Simulation summary

According to RPBE//rev-vdW-DF2, the CH2CHCHCH2* + O* → CH2CHCHCH* + OH* step on the (10-11) surface of Ru (remark: not checked against measurements) has a reaction energy at infinite separation of the adsorbed species of 0.32 eV.